Calculated properties

solid ScF₃ (Pm-3m), etch reaction ScF3(s) + 2 CH3CN(g) → ScF3(CH3CN)2(g); RPBE//r²SCAN+rVV10 (remark: only r2SCAN+rVV10 has a lab check's verdict); overall energy of reaction per atom etched: 1.06 eV